DFT results

LiSnBr3 (space group R3c), (11-20) surface, slab thickness = 14.4 Å
functional: HSE06
CBM depth below vacuum: 3.4 eV

Li2TeI6 (space group R-3), sheet, 1 layer
functional: MGGAC
CBM depth below vacuum: 4.2 eV